First-principles data

Compound, System, Method, Remark, Ground-state IAO charge of Al [e]
amorphous Al2O3 on amorphous In3GaZn2O8, Al atom (bonded to 4 O at 1.72 to 1.83 Å; 1.9 Å from the defect's centre; 1.8 Å into the amorphous Al2O3 from the interface) at an O vacancy (charge +2; 0.1 Å into the amorphous In3GaZn2O8 from the interface) in a stack, HSE06 hybrid DFT, one small model of the interface; includes a wider rearrangement of the stack; atoms move off their sites, 1.34